First-principles data

| compound | symmetry | method | remark | ΔH_mix relative to SrZrSe3 (Pnma) and PbZrSe3 (Pnma) [meV per atom] |
|---|---|---|---|---|
| Sr3PbZr4Se12 | Pm | SevenNet-l3i5 (machine-learned potential) | doubtful: the cell and its end members may not have kept one structure | 7.845 |
| SrPb3Zr4Se12 | Pm | sX-LDA | doubtful: it includes the strain energy of another functional's geometry | 9.087 |